* monoclinic HfO2 in P2_1/c, silicon interstitial (Si_i), in the lowest form on its migration path: PBEsol (remark: not checked against measurements) lowest principal elastic dipole moment at charge +4 and E_F = E_v (positive sign: defect expands the lattice) -1.2 eV, middle of the three eigenvalues of the elastic dipole P, charge state q = +4, Fermi level pinned at the VBM, P > 0 for expansion 8.1 eV, largest eigenvalue of the defect force-dipole tensor at charge +4, with the Fermi level at the valence band edge (positive when the defect expands the lattice) 22.6 eV
* 4H-SiC, fluorine interstitial (F_i), in the lowest form on its migration path: PBEsol (remark: a rival form or path lies close; not checked against measurements) lowest principal elastic dipole moment at charge -1 and E_F = E_v (positive sign: defect expands the lattice) 10.6 eV, middle of the three eigenvalues of the elastic dipole P, charge state q = -1, Fermi level pinned at the VBM, P > 0 for expansion 10.6 eV, largest eigenvalue of the defect force-dipole tensor at charge -1, with the Fermi level at the valence band edge (positive when the defect expands the lattice) 15.4 eV
* BN in F-43m, oxygen dopant on a nitrogen site (ON), in its lowest form at each charge: HSE06 (remark: not checked against measurements) lowest principal elastic dipole moment at charge -1 and E_F = E_v (positive sign: defect expands the lattice) 3.5 eV, middle of the three eigenvalues of the elastic dipole P, charge state q = -1, Fermi level pinned at the VBM, P > 0 for expansion 13.7 eV, largest eigenvalue of the defect force-dipole tensor at charge -1, with the Fermi level at the valence band edge (positive when the defect expands the lattice) 17.9 eV
* sapphire (Al2O3), ruthenium interstitial (Ru_i), in its lowest form at each charge: HSE06 (remark: not checked against measurements) lowest principal elastic dipole moment at charge +2 and E_F = E_v (positive sign: defect expands the lattice) 16.2 eV, middle of the three eigenvalues of the elastic dipole P, charge state q = +2, Fermi level pinned at the VBM, P > 0 for expansion 16.2 eV, largest eigenvalue of the defect force-dipole tensor at charge +2, with the Fermi level at the valence band edge (positive when the defect expands the lattice) 40.4 eV
* beta-Si3N4, carbon-vacancy pair (CSi–VN), in its lowest form at each charge: r2SCAN (remark: not checked against measurements) lowest principal elastic dipole moment at charge +1 and E_F = E_v (positive sign: defect expands the lattice) -24.3 eV, middle of the three eigenvalues of the elastic dipole P, charge state q = +1, Fermi level pinned at the VBM, P > 0 for expansion -22.1 eV, largest eigenvalue of the defect force-dipole tensor at charge +1, with the Fermi level at the valence band edge (positive when the defect expands the lattice) -2.3 eV
* HfSiO4 in I4_1/amd, manganese dopant on a hafnium site (MnHf), in its lowest form at each charge: HSE06 (remark: the supercell may bias an open shell's anisotropy; not checked against measurements) lowest principal elastic dipole moment at charge -1 and E_F = E_v (positive sign: defect expands the lattice) -9.6 eV, middle of the three eigenvalues of the elastic dipole P, charge state q = -1, Fermi level pinned at the VBM, P > 0 for expansion -5.5 eV, largest eigenvalue of the defect force-dipole tensor at charge -1, with the Fermi level at the valence band edge (positive when the defect expands the lattice) 3.7 eV
* 2H-AlN, carbon-oxygen pair (CN–ON), in its lowest form at each charge: r2SCAN (remark: not checked against measurements) minimum principal component of the elastic dipole tensor for q = 0 (positive = expansive) 3.0 eV, middle principal value of the elastic dipole tensor P_ij at q = 0 (positive = expands the crystal) 4.3 eV, largest principal value of the elastic dipole tensor in charge state 0 (positive for lattice expansion) 5.2 eV
* HfZrO4 in Pc, F on O's site next to interstitial H, an ordered alloy, in its lowest form at each charge: DD-r2SCAN (remark: not checked against measurements) minimum principal component of the elastic dipole tensor for q = 0 (positive = expansive) -1.4 eV, middle principal value of the elastic dipole tensor P_ij at q = 0 (positive = expands the crystal) 3.6 eV, largest principal value of the elastic dipole tensor in charge state 0 (positive for lattice expansion) 8.6 eV
* InGaZnO4 in P2/m, interstitial Li, with its cations ordered, in the lowest form on its migration path: HSE06 (remark: a rival form or path lies close; not checked against measurements) lowest principal elastic dipole moment at charge +1 and E_F = E_v (positive sign: defect expands the lattice) 2.2 eV, middle of the three eigenvalues of the elastic dipole P, charge state q = +1, Fermi level pinned at the VBM, P > 0 for expansion 4.3 eV, largest eigenvalue of the defect force-dipole tensor at charge +1, with the Fermi level at the valence band edge (positive when the defect expands the lattice) 9.6 eV
* beta-Ga2O3 in C2/m, interstitial Ga, in its lowest form at each charge: HSE06 (remark: not checked against measurements) lowest principal elastic dipole moment at charge +3 and E_F = E_v (positive sign: defect expands the lattice) 12.1 eV, middle of the three eigenvalues of the elastic dipole P, charge state q = +3, Fermi level pinned at the VBM, P > 0 for expansion 18.4 eV, largest eigenvalue of the defect force-dipole tensor at charge +3, with the Fermi level at the valence band edge (positive when the defect expands the lattice) 26.7 eV
* alpha-quartz SiO2 in P3221, Fe on Si's site, in its lowest form at each charge: HSE06 (remark: the supercell may bias an open shell's anisotropy; not checked against measurements) minimum principal component of the elastic dipole tensor for q = 0 (positive = expansive) -1.1 eV, middle principal value of the elastic dipole tensor P_ij at q = 0 (positive = expands the crystal) 1.1 eV, largest principal value of the elastic dipole tensor in charge state 0 (positive for lattice expansion) 4.1 eV
* wurtzite GaN, boron dopant on a gallium site (BGa), in its lowest form at each charge: DD-r2SCAN (remark: not checked against measurements) minimum principal component of the elastic dipole tensor for q = 0 (positive = expansive) -17.0 eV, middle principal value of the elastic dipole tensor P_ij at q = 0 (positive = expands the crystal) -17.0 eV, largest principal value of the elastic dipole tensor in charge state 0 (positive for lattice expansion) -16.6 eV
* diamond cubic Si in Fd-3m, gallium-carbon pair (Ga_Si–C_i), in its lowest form at each charge: r2SCAN lowest principal elastic dipole moment at charge -1 and E_F = E_v (positive sign: defect expands the lattice) -6.1 eV, middle of the three eigenvalues of the elastic dipole P, charge state q = -1, Fermi level pinned at the VBM, P > 0 for expansion 6.3 eV, largest eigenvalue of the defect force-dipole tensor at charge -1, with the Fermi level at the valence band edge (positive when the defect expands the lattice) 17.4 eV
* baddeleyite (ZrO2), germanium-vacancy pair (GeZr–VO), in its lowest form at each charge: DD-r2SCAN (remark: not checked against measurements) lowest principal elastic dipole moment at charge +2 and E_F = E_v (positive sign: defect expands the lattice) -12.8 eV, middle of the three eigenvalues of the elastic dipole P, charge state q = +2, Fermi level pinned at the VBM, P > 0 for expansion -8.2 eV, largest eigenvalue of the defect force-dipole tensor at charge +2, with the Fermi level at the valence band edge (positive when the defect expands the lattice) 6.0 eV
* bixbyite In2O3 in Ia-3, interstitial Li, in the lowest form on its migration path: HSE06 (remark: not checked against measurements) lowest principal elastic dipole moment at charge +1 and E_F = E_v (positive sign: defect expands the lattice) 4.7 eV, middle of the three eigenvalues of the elastic dipole P, charge state q = +1, Fermi level pinned at the VBM, P > 0 for expansion 5.7 eV, largest eigenvalue of the defect force-dipole tensor at charge +1, with the Fermi level at the valence band edge (positive when the defect expands the lattice) 7.7 eV
* zinc-blende GaAs, hydrogen interstitial (H_i), in its lowest form at each charge: r2SCAN lowest principal elastic dipole moment at charge +1 and E_F = E_v (positive sign: defect expands the lattice) 4.6 eV, middle of the three eigenvalues of the elastic dipole P, charge state q = +1, Fermi level pinned at the VBM, P > 0 for expansion 4.6 eV, largest eigenvalue of the defect force-dipole tensor at charge +1, with the Fermi level at the valence band edge (positive when the defect expands the lattice) 8.5 eV